{"compound": "low-density a-InGaZnO4 (ρ = 4.75 g/cm³)", "system": "H atom (neighbours Zn at 1.62 Å (which has 3 O), In at 1.93 Å (4 O), In at 2.22 Å (3 O); nearest O at 2.50 and 2.55 Å) at an O vacancy holding one H (charge -1; as H on metal; the missing O was bonded to 3 In; nearest metals In at 1.7 Å, In at 1.7 Å, In at 2.2 Å, Zn at 3.1 Å and Zn at 3.3 Å)", "method": "HSE06 on r2SCAN geometries", "remark": "such values missed their lab check, which had only other elements; a learned potential made the glass; it may ionize in a larger cell; metals trap two of the electrons, and in HSE06 such forms are almost never as stable as charge +1; the sign means little, as η is near 1", "quadrupole coupling C_Q of ²H [MHz]": -0.052, "field-gradient asymmetry η": 0.95}
{"compound": "amorphous In-Ga oxide (In:Ga = 1:5)", "system": "H atom (of a hydroxyl; nearest O at 1.013 and 1.61 Å; its O has Ga at 1.88 Å (which has 3 O), Ga at 1.90 Å (4 O)) at an O vacancy holding two H (charge +2; as one H on metal and a hydroxyl; the missing O was bonded to 1 In and 2 Ga; nearest metals Ga at 1.8 Å, Ga at 1.9 Å, In at 2.5 Å, Ga at 3.2 Å and Ga at 3.6 Å)", "method": "LAK on r2SCAN geometries", "remark": "such values missed their lab check, which had only other elements; a learned potential made the glass", "quadrupole coupling C_Q of ²H [MHz]": 0.163, "field-gradient asymmetry η": 0.17}